First-principles data

When CaLiP (P63/mmc) is calculated with PBEsol, the frequency of the lowest Γ-point optical mode (negative values denote imaginary frequencies) is 91.87 cm-1. We ran HSE06 on La4Au2Zn5Ag (No. 42) and found that its near-Fermi-level density of states (DOS, window half-width ≈ 0.4 eV) is 0.648 states/eV per atom.